harmonic transition-state theory on rev-vdW-DF2 predicts that the formation of CH3CH2O* and H* from CH3CH2OH* on the Ru(0001) slab with Cp preadsorbed at a surface density of 1.9 nm⁻² (1.59 nm² cell) (remark: this method missed its lab check on clean surfaces' barriers) has a lg(k_fwd/s⁻¹) at 200 °C of 9.6, a lg(k_fwd/s⁻¹) at 300 °C of 10.2, a lg(k_fwd/s⁻¹) at 400 °C of 10.6 and a log10 of the reverse rate coefficient in s⁻¹ per surface site at 300 °C, for unit coverages of the reacting species of 3.5.